First-principles data

Cs3NiF7 [P4/mbm] | r2SCAN+U | cesium 5p occupation number per atom: 6.0 | occupied Cs 5p band center relative to the valence band maximum: -5.49 eV | nickel 3d occupation number per atom: 7.7 | occupied Ni 3d band center relative to the valence band maximum: -4.88 eV | fluorine 2p occupation number per atom: 5.6 | occupied F 2p band center relative to the valence band maximum: -2.72 eV